First-principles data

In2GaAs2Bi (No. 8)
functional: r2SCAN meta-GGA
density of states within about 0.2 eV of the Fermi level: 0.024 states/eV per atom

NiIrLa2 (No. 160)
functional: r2SCAN+rVV10
density of states within about 0.2 eV of the Fermi level: 0.922 states/eV per atom

Heusler Co2FeGe, under uniaxial strain of +1.6% in the [111] direction, other dimensions fixed
functional: HSE06 hybrid DFT
density of states within about 0.2 eV of the Fermi level: 0.118 states/eV per atom
spin polarisation near the Fermi level: 99.01 %
largest spin moment on one atom: 3.316 μB
energy relative to the unstrained cell: 3.271 meV/atom
uniaxial stress, positive in tension: 5.502 GPa

BiGd2O2 (No. 139)
functional: PBEsol+SOC
density of states within about 0.2 eV of the Fermi level: 0.153 states/eV per atom
largest spin moment on one atom: 6.724 μB
largest orbital moment on one atom, in size: 0.032 μB

AlGaAg2Zr2 (No. 187)
functional: SG4
density of states within about 0.2 eV of the Fermi level: 0.775 states/eV per atom

VAl (Cm)
functional: BEEF-vdW
density of states within about 0.2 eV of the Fermi level: 0.812 states/eV per atom

Zn4Pt3Pd (No. 123)
functional: HISS
density of states within about 0.2 eV of the Fermi level: 0.153 states/eV per atom

HgPtTi (No. 129), shear strain of +1.2% between the [100] and [001] directions
functional: r2SCAN+SOC
density of states within about 0.2 eV of the Fermi level: 0.789 states/eV per atom
energy relative to the unstrained cell: 0.254 meV/atom
shear stress: 0.409 GPa